tetragonal AgAuAl₂S₄ [No. 82]; r2SCAN+D3(BJ) (remark: doubtful: it includes the strain energy of another functional's geometry); AgAlS₂–AuAlS₂ mixing energy (I4̄2d endmembers as reference): -0.869 meV atom⁻¹